DFT results

Cl₇TeV₃ [P3m1] was studied in r2SCAN+U+rVV10, where its net magnetic moment equals 0.0 μB/atom.
Within r2SCAN+rVV10, germanium phosphide (GeP) [Fm3̄m] is found to have a net magnetic moment of 0.0 μB/atom.
Co2GaAl [Fm-3m] was studied in r2SCAN, where its net magnetic moment equals 0.0 μB/atom.
Within r2SCAN+U, LiV3O4 [P21] is found to have a net magnetic moment of 0.0 μB/atom.
AsO₇Sc₃ [R3m] was studied in r2SCAN, where its net magnetic moment equals 0.0 μB/atom.
Within r2SCAN+U, CrMoCl6 [P-31m] is found to have a net magnetic moment of 0.0 μB/atom.
yttrium oxyhydroxide (YO(OH)) [Pca2₁] was studied in PBE, where its net magnetic moment equals 0.0 μB/atom.
InTh [Pbcm] was studied in r2SCAN, where its net magnetic moment equals 0.0 μB/atom.